LAK on r2SCAN geometries run on In-Ga-Zn oxide (amorphous, 1:4:1 metal atomic ratio), O atom (bonded to 2 Ga and 2 Zn; to 2 Ga and 1 Zn without the defect; 3.29 Å from the defect) at an O vacancy (charge +2; the missing O was bonded to 1 Ga and 2 Zn; nearest metals Ga at 2.2 Å, Zn at 2.4 Å, Zn at 2.6 Å, Ga at 3.2 Å and Ga at 3.5 Å) (remark: such values missed their lab check; a learned potential made the glass; includes a lasting rearrangement of the glass; the sign means little, as η is near 1) finished: quadrupole coupling C_Q of ¹⁷O = -3.60 MHz
DFT-r2SCAN run on In-Ga-Zn oxide (amorphous, 5:1:6 metal atomic ratio), O atom (bonded to 3 In and 1 Zn at 2.01 to 2.22 Å), melt-quench model no. 7, without defects (remark: such values missed their lab check; a learned potential made the glass) finished: quadrupole coupling C_Q of ¹⁷O = 1.64 MHz, field-gradient asymmetry η = 0.43
LAK on r2SCAN geometries run on amorphous ternary oxide containing indium and gallium in a mole ratio of 3 to 1, O atom (neighbours Ga at 1.89 Å (which has 4 O), Ga at 1.97 Å (4 O), In at 2.23 Å (6 O), In at 2.43 Å (5 O); 3.97 Å from the defect) at an O vacancy (charge +2; the missing O was bonded to 2 In and 2 Ga; nearest metals Ga at 2.0 Å, Ga at 2.1 Å, In at 2.6 Å, In at 2.7 Å and In at 3.6 Å) (remark: such values missed their lab check; a learned potential made the glass; the sign means little, as η is near 1) finished: quadrupole coupling C_Q of ¹⁷O = -3.43 MHz, field-gradient asymmetry η = 0.86
LAK on r2SCAN geometries run on amorphous ternary oxide containing indium and gallium in a mole ratio of 1 to 5, O atom (bonded to 2 In and 2 Ga; 3.54 Å from the defect) at an O vacancy (charge 0; the missing O was bonded to 1 In and 2 Ga; nearest metals Ga at 1.4 Å, In at 1.7 Å, Ga at 2.6 Å, Ga at 3.5 Å and Ga at 3.5 Å) (remark: such values missed their lab check; a learned potential made the glass; includes a lasting rearrangement of the glass) finished: quadrupole coupling C_Q of ¹⁷O = 3.44 MHz
HSE06 on r2SCAN geometries run on amorphous ternary oxide containing gallium and zinc in a mole ratio of 1 to 1, O atom (bonded to 2 Ga and 1 Zn; 2.93 Å from the defect) at an O vacancy (charge 0; the missing O was bonded to 2 Ga and 1 Zn; nearest metals Zn at 1.5 Å, Ga at 1.6 Å, Ga at 2.5 Å, Zn at 3.0 Å and Ga at 3.3 Å) (remark: such values missed their lab check; a learned potential made the glass) finished: quadrupole coupling C_Q of ¹⁷O = 6.27 MHz
LAK on r2SCAN geometries run on amorphous InGaZnO4 of low density (4.75 g/cm³), O atom (bonded to 1 Ga and 2 Zn; 3.96 Å from the defect) at an O vacancy with one H 4.1 Å away (charge +1; as H on metal; the missing O was bonded to 2 Ga and 1 Zn; the metals nearest to the vacant site are Zn at 2.0 Å, Ga at 2.5 Å, Ga at 3.3 Å, In at 3.6 Å and In at 3.7 Å) (remark: such values missed their lab check; a learned potential made the glass; includes a lasting rearrangement of the glass) finished: quadrupole coupling C_Q of ¹⁷O = 4.51 MHz
LAK on r2SCAN geometries run on amorphous In-Ga oxide (In:Ga = 1:2), O atom (bonded to 1 In and 3 Ga; 3.44 Å from the defect) at an O vacancy (charge 0; the missing O was bonded to 1 In and 2 Ga; nearest metals Ga at 1.6 Å, In at 1.7 Å, Ga at 1.9 Å, Ga at 3.0 Å and Ga at 3.4 Å) (remark: such values missed their lab check; a learned potential made the glass) finished: quadrupole coupling C_Q of ¹⁷O = 1.94 MHz
DFT-r2SCAN run on amorphous ternary oxide containing gallium and zinc in a mole ratio of 2 to 1, O atom (bonded to 1 Ga and 2 Zn at 1.90 to 1.91 Å), melt-quench model no. 6, without defects (remark: such values missed their lab check; a learned potential made the glass) finished: quadrupole coupling C_Q of ¹⁷O = 5.62 MHz, field-gradient asymmetry η = 0.13
LAK on r2SCAN geometries run on amorphous ternary oxide containing indium and zinc in a mole ratio of 2 to 1, O atom (bonded to 3 In; 3.34 Å from the defect) at an O vacancy with one H 3.1 Å away (charge -1; as H on metal; the missing O was bonded to 3 In; the metals nearest to the vacant site are In at 1.5 Å, In at 2.1 Å, In at 2.4 Å, Zn at 2.4 Å and In at 3.6 Å) (remark: such values missed their lab check; a learned potential made the glass; it may ionize in a larger cell; metals trap two of the electrons, and in HSE06 such forms are almost never as stable as charge +1; includes a lasting rearrangement of the glass) finished: quadrupole coupling C_Q of ¹⁷O = 3.55 MHz
HSE06 on r2SCAN geometries run on amorphous In-Zn oxide (In:Zn = 1:3), O atom (bonded to 1 In and 3 Zn; to 1 In and 2 Zn without the defect; 2.96 Å from the defect) at an O vacancy holding one H (charge +1; as H on metal; the missing O was bonded to 4 Zn; nearest metals Zn at 1.9 Å, Zn at 2.0 Å, Zn at 2.0 Å, Zn at 3.0 Å and Zn at 3.5 Å) (remark: such values missed their lab check; a learned potential made the glass) finished: quadrupole coupling C_Q of ¹⁷O = 4.84 MHz
DFT-r2SCAN run on amorphous ternary oxide containing gallium and zinc in a mole ratio of 5 to 1, O atom (bonded to 2 Ga and 2 Zn at 1.81 to 2.25 Å), melt-quench model no. 8, without defects (remark: such values missed their lab check; a learned potential made the glass; the sign means little, as η is near 1) finished: quadrupole coupling C_Q of ¹⁷O = -2.78 MHz, field-gradient asymmetry η = 0.97
HSE06 on r2SCAN geometries run on amorphous In-Ga-Zn oxide (In:Ga:Zn = 2:3:1), O atom (bonded to 3 Ga at 1.91 to 1.96 Å), defect-free, quenched sample 4 (remark: such values missed their lab check; a learned potential made the glass; the sign means little, as η is near 1) finished: quadrupole coupling C_Q of ¹⁷O = 4.32 MHz
LAK on r2SCAN geometries run on In-Ga-Zn oxide (amorphous, 3:1:1 metal atomic ratio), O atom (bonded to 3 In; 3.58 Å from the defect) at an O vacancy holding one H (charge -1; as H on metal; the missing O was bonded to 2 In and 2 Zn; nearest metals Zn at 1.7 Å, In at 2.2 Å, Zn at 2.3 Å, In at 2.6 Å and Zn at 3.7 Å) (remark: such values missed their lab check; a learned potential made the glass; it may ionize in a larger cell; metals trap two of the electrons, and in HSE06 such forms are almost never as stable as charge +1) finished: quadrupole coupling C_Q of ¹⁷O = 4.88 MHz
HSE06 on r2SCAN geometries run on amorphous ternary oxide containing indium and gallium in a mole ratio of 2 to 1, O atom (bonded to 2 In and 1 Ga; 3.80 Å from the defect) at interstitial H (charge -1; as a hydroxyl; nearest metals Ga at 2.5 Å, In at 2.6 Å, In at 2.7 Å, Ga at 2.8 Å and In at 3.5 Å) (remark: such values missed their lab check; a learned potential made the glass; it may ionize in a larger cell; metals trap two of the electrons, and in HSE06 such forms are almost never as stable as charge +1; the sign means little, as η is near 1) finished: quadrupole coupling C_Q of ¹⁷O = -4.92 MHz
DFT-r2SCAN run on In-Ga-Zn oxide (amorphous, 1:2:1 metal atomic ratio), O atom (bonded to 1 In and 2 Ga; 3.04 Å from the defect) at an O vacancy holding two H (charge +2; as one H on metal and a hydroxyl; the missing O was bonded to 2 Ga and 1 Zn; nearest metals Ga at 1.6 Å, Zn at 2.7 Å, Ga at 2.8 Å, Ga at 2.8 Å and Ga at 3.1 Å) (remark: such values missed their lab check; a learned potential made the glass) finished: quadrupole coupling C_Q of ¹⁷O = -3.11 MHz, field-gradient asymmetry η = 0.80
LAK on r2SCAN geometries run on In-Ga-Zn oxide (amorphous, 4:1:1 metal atomic ratio), O atom (bonded to 1 In and 2 Ga; 2.62 Å from the defect) at an O vacancy with one H 3.7 Å away (charge -1; as H on metal; the missing O was bonded to 4 In; the metals nearest to the vacant site are Ga at 1.7 Å, In at 1.7 Å, In at 1.8 Å, In at 3.2 Å and Zn at 3.6 Å) (remark: such values missed their lab check; a learned potential made the glass; it may ionize in a larger cell; metals trap two of the electrons, and in HSE06 such forms are almost never as stable as charge +1) finished: quadrupole coupling C_Q of ¹⁷O = 4.97 MHz
LAK on r2SCAN geometries run on In-Ga-Zn oxide (amorphous, 3:2:1 metal atomic ratio), O atom (bonded to 1 In, 2 Ga and 1 Zn; 3.68 Å from the defect) at interstitial H (charge -1; as a hydroxyl; nearest metals Ga at 2.4 Å, In at 2.8 Å, Zn at 2.9 Å, Zn at 3.0 Å and Ga at 3.6 Å) (remark: such values missed their lab check; a learned potential made the glass; it may ionize in a larger cell; metals trap two of the electrons, and in HSE06 such forms are almost never as stable as charge +1; includes a lasting rearrangement of the glass) finished: quadrupole coupling C_Q of ¹⁷O = -2.76 MHz
DFT-r2SCAN run on In-Ga-Zn oxide (amorphous, 1:1:2 metal atomic ratio), O atom (bonded to 1 In, 1 Ga and 2 Zn; to 1 In and 2 Zn without the defect; 2.49 Å from the defect) at an O vacancy with one H 4.8 Å away (charge -1; as H on metal; the missing O was bonded to 1 In and 2 Zn; the metals nearest to the vacant site are In at 1.4 Å, Zn at 2.0 Å, Zn at 2.5 Å, Zn at 3.1 Å and Zn at 3.3 Å) (remark: such values missed their lab check; a learned potential made the glass; metals trap two of the electrons, and in HSE06 such forms are almost never as stable as charge +1) finished: quadrupole coupling C_Q of ¹⁷O = -1.60 MHz, field-gradient asymmetry η = 0.24
HSE06 on r2SCAN geometries run on amorphous ternary oxide containing indium and zinc in a mole ratio of 1 to 1, O atom (bonded to 1 In and 3 Zn at 1.90 to 2.14 Å), melt-quench model no. 6, without defects (remark: such values missed their lab check; a learned potential made the glass) finished: quadrupole coupling C_Q of ¹⁷O = -1.82 MHz
DFT-r2SCAN run on In-Ga-Zn oxide (amorphous, 3:1:2 metal atomic ratio), O atom (of a hydroxyl; neighbours Zn at 1.89 Å (which has 4 O), Zn at 1.97 Å (5 O); H at 0.968 Å; 0.97 Å from the defect) at interstitial H (charge -1; as a hydroxyl; nearest metals Zn at 2.4 Å, Zn at 2.5 Å, Ga at 2.9 Å, Ga at 3.2 Å and In at 3.3 Å) (remark: such values missed their lab check; a learned potential made the glass; it may ionize in a larger cell; metals trap two of the electrons, and in HSE06 such forms are almost never as stable as charge +1; includes a lasting rearrangement of the glass; the sign means little, as η is near 1) finished: quadrupole coupling C_Q of ¹⁷O = 6.83 MHz, field-gradient asymmetry η = 0.95
HSE06 on r2SCAN geometries run on amorphous In-Ga-Zn oxide (In:Ga:Zn = 2:1:3), O atom (bonded to 2 In and 2 Zn at 1.96 to 2.20 Å), defect-free, quenched sample 5 (remark: such values missed their lab check; a learned potential made the glass) finished: quadrupole coupling C_Q of ¹⁷O = -2.52 MHz
DFT-r2SCAN run on In-Ga-Zn oxide (amorphous, 5:1:3 metal atomic ratio), O atom (bonded to 2 In and 2 Zn; 3.07 Å from the defect) at two interstitial H from a split H2 (charge 0; as one H on metal and a hydroxyl; the metals nearest to either H are Zn at 1.7 Å, Zn at 2.0 Å, In at 2.5 Å, In at 2.6 Å and In at 2.6 Å) (remark: such values missed their lab check; a learned potential made the glass) finished: quadrupole coupling C_Q of ¹⁷O = 3.14 MHz, field-gradient asymmetry η = 0.54
LAK on r2SCAN geometries run on amorphous ternary oxide containing indium and zinc in a mole ratio of 5 to 1, O atom (bonded to 3 In; 3.48 Å from the defect) at interstitial H (charge +1; as a hydroxyl; nearest metals In at 2.5 Å, In at 2.6 Å, In at 2.7 Å, In at 2.8 Å and Zn at 2.9 Å) (remark: such values missed their lab check; a learned potential made the glass) finished: quadrupole coupling C_Q of ¹⁷O = 4.79 MHz
HSE06 on r2SCAN geometries run on amorphous ternary oxide containing indium and zinc in a mole ratio of 1 to 2, O atom (bonded to 1 In and 3 Zn at 1.96 to 2.20 Å), melt-quench model no. 6, without defects (remark: such values missed their lab check; a learned potential made the glass) finished: quadrupole coupling C_Q of ¹⁷O = -2.28 MHz
DFT-r2SCAN run on amorphous ternary oxide containing indium and gallium in a mole ratio of 1 to 1, O atom (bonded to 2 In and 2 Ga at 1.93 to 2.39 Å), melt-quench model no. 6, without defects (remark: such values missed their lab check; a learned potential made the glass) finished: quadrupole coupling C_Q of ¹⁷O = -2.93 MHz, field-gradient asymmetry η = 0.47
DFT-r2SCAN run on amorphous In2O3, O atom (bonded to 4 In; 2.93 Å from the defect) at interstitial H (charge -1; as a hydroxyl; nearest metals In at 2.3 Å, In at 2.6 Å, In at 2.7 Å, In at 2.9 Å and In at 3.0 Å) (remark: such values missed their lab check; a learned potential made the glass; metals trap two of the electrons, and in HSE06 such forms are almost never as stable as charge +1; includes a lasting rearrangement of the glass) finished: quadrupole coupling C_Q of ¹⁷O = 4.66 MHz, field-gradient asymmetry η = 0.76
HSE06 on r2SCAN geometries run on amorphous Ga-Zn oxide (Ga:Zn = 1:2), O atom (bonded to 4 Zn; 3.51 Å from the defect) at an O vacancy (charge +2; the missing O was bonded to 2 Ga and 1 Zn; nearest metals Zn at 2.8 Å, Ga at 2.9 Å, Ga at 3.0 Å, Zn at 3.0 Å and Ga at 3.3 Å) (remark: such values missed their lab check; a learned potential made the glass; includes a lasting rearrangement of the glass; the sign means little, as η is near 1) finished: quadrupole coupling C_Q of ¹⁷O = -2.61 MHz
HSE06 on r2SCAN geometries run on In-Ga-Zn oxide (amorphous, 1:1:4 metal atomic ratio), O atom (bonded to 2 In and 2 Zn at 2.02 to 2.19 Å), melt-quench model no. 6, without defects (remark: such values missed their lab check; a learned potential made the glass; the sign means little, as η is near 1) finished: quadrupole coupling C_Q of ¹⁷O = 2.80 MHz
LAK on r2SCAN geometries run on amorphous Ga2O3, O atom (bonded to 3 Ga; 2.83 Å from the defect) at an O vacancy with one H 2.9 Å away (charge -1; as H on metal; the missing O was bonded to 3 Ga; the metals nearest to the vacant site are Ga at 1.3 Å, Ga at 1.6 Å, Ga at 2.6 Å, Ga at 3.5 Å and Ga at 3.5 Å) (remark: such values missed their lab check; a learned potential made the glass; metals trap two of the electrons) finished: quadrupole coupling C_Q of ¹⁷O = 5.06 MHz
HSE06 on r2SCAN geometries run on In-Ga-Zn oxide (amorphous, 2:1:2 metal atomic ratio), O atom (bonded to 1 In, 1 Ga and 2 Zn at 1.91 to 2.33 Å), melt-quench model no. 5, without defects (remark: such values missed their lab check; a learned potential made the glass) finished: quadrupole coupling C_Q of ¹⁷O = 1.95 MHz
LAK on r2SCAN geometries run on amorphous ternary oxide containing indium and zinc in a mole ratio of 1 to 5, O atom (bonded to 1 In and 2 Zn; 3.16 Å from the defect) at an O vacancy holding one H (charge -1; as H on metal; the missing O was bonded to 2 In and 2 Zn; nearest metals Zn at 1.8 Å, Zn at 2.0 Å, In at 2.3 Å, In at 2.7 Å and Zn at 3.4 Å) (remark: such values missed their lab check; a learned potential made the glass; it may ionize in a larger cell; metals trap two of the electrons, and in HSE06 such forms are almost never as stable as charge +1) finished: quadrupole coupling C_Q of ¹⁷O = 2.90 MHz
DFT-r2SCAN run on In-Ga-Zn oxide (amorphous, 1:3:6 metal atomic ratio), O atom (bonded to 1 In, 1 Ga and 2 Zn; 3.39 Å from the defect) at interstitial H (charge -1; as H on metal; nearest metals Zn at 1.6 Å, Zn at 1.7 Å, Zn at 2.9 Å, Zn at 3.1 Å and Zn at 3.2 Å) (remark: such values missed their lab check; a learned potential made the glass; usually not the lowest form at this charge; includes a lasting rearrangement of the glass) finished: quadrupole coupling C_Q of ¹⁷O = -1.78 MHz, field-gradient asymmetry η = 0.26